Calculated properties

ordered AlP₀.₂₅As₀.₇₅ in Pmm2 by evGW@r2SCAN → calculated band gap 2.22 eV
Y-Cu-Au compound Y₂CuAu in Fm3̄m by r2SCAN+SOC → electronic DOS in a window of about ±0.2 eV centered on the Fermi energy 0.482 states/eV per atom
Y-Zr-Li compound YZrLi₂ in Fm3̄m by PBEsol → V/N 21.4 Å³/atom
LaYO3 in P3m1, -2.25% biaxial strain in the (0001) plane by sX-LDA → calculated band gap 5.38 eV
LaZn3 in P63/mmc by HSE06 → electronic DOS in a window of about ±0.2 eV centered on the Fermi energy 0.562 states/eV per atom
zinc tin phosphide ZnSnP₂ in P4̄m2 by PBEsol → ΔHf -0.18 eV atom⁻¹; vs expt.: ZnSnP2 (I-42d): formation enthalpy = -86.6 kJ/mol
HgSiF6 in R-3 by TASK → calculated band gap 4.78 eV
Be2F3I in Cm by HSE06+D3 → average distance from the F site to its 2 nearest neighbors 1.559 Å